{"compound": "ordered Cd0.25Hg0.75F2", "space_group": "Pm", "method": "LDA", "remark": "doubtful: it includes the strain energy of another functional's geometry", "mixing enthalpy with respect to Pnma HgF2 and Pnma CdF2 [meV per atom]": 1.668}